DFT results

P at the Σ5 (310)[001] symmetric tilt grain boundary in bcc W, 1.26 solute atoms per nm²
functional: r²SCAN
remark: this method missed its lab check
most negative segregation energy among the sites, from the most stable site in bulk W (negative = attractive): -2.84 eV